First-principles data

According to DFT (PBE), Pb4TeS3 in Pm-3m, no. 221 has a volumetric mass density of 7.411 g cm⁻³, an avg. NN distance rNN of 3.089 Å, an a-axis lattice constant of 6.178 Å, an average distance d_avg from S to the 6 nearest atoms of 3.089 Å and an average distance d_avg from Te to the 6 nearest atoms of 3.089 Å.

At the DFT (PBEsol) level, Sn2SiGe3(010) in Cm, no. 8 (d_slab = 6.4 Å, hydrogen termination) shows a VBM depth below vacuum of 4.7 eV.

According to DFT-LDA, delafossite AgInO2 has a calculated largest energy gap near the Fermi level of 0.267 eV and a calculated E_gap (HOMO-LUMO) of 0.267 eV. Measurements on it find a band gap of 1.92 eV (α, delafossite).

At the DFT-LDA level, the (110) surface of HfTaB2 in P4/mmm (4.7 Å film) (remark: doubtful: it includes the strain energy of another functional's geometry) shows a surface formation energy of 2.7 J/m².

At the DFT-LDA level, the (001) surface of CaMgO4 in P21/c (5.2 Å film) shows a calculated band gap Eg of 3.1 eV.

At the DFT (PBEsol) level, the (110) surface of L10 FePt in P4/mmm (7.6 Å film) shows a magnetization M of 1.7 μB/atom.

According to PBE+D3, a sheet of Al3BN4 has a mean in-plane stiffness (2D Young's modulus) of 135.8 N/m.

At the vdW-DF-C09 level, SrAgCoAs2(100) in P4/nmm, no. 129 (t_film = 4.4 Å) (remark: doubtful: it includes the strain energy of another functional's geometry) shows a surface formation energy of 1.1 J/m².

At the optB88-vdW level, the point defect Sb_Ge in B20-type RhGe (1 in every 16 substituted) shows a N(E) within ~0.4 eV of EF of 0.308 states/eV per atom.

According to DFT (PBEsol), a sheet of FeCl3 (remark: not the ground state) has a mean in-plane stiffness (2D Young's modulus) of 22.95 N/m and a largest local spin magnetic moment μ_spin of 3.799 μB.

According to DFT (PBEsol), Zn substituting for Al (site 2 of 2) in InGaAl2O6 in Cm (1 in 6) has an a-axis lattice constant of 12.52 Å, a unit-cell edge length b of 3.104 Å, a lattice parameter c of 5.836 Å, a mean dopant–neighbour distance over the 4 closest atoms of 1.919 Å and a relative change in volume per atom of 1.336 %.

At the PBE0@PBE level, a neutral Si vacancy in MgZnSiO4 in I212121 (28-atom cell) shows a calculated E_gap (HOMO-LUMO) of 2.751 eV, a net spin magnetisation per cell of 4 μB and a largest local spin magnetic moment μ_spin of 0.462 μB.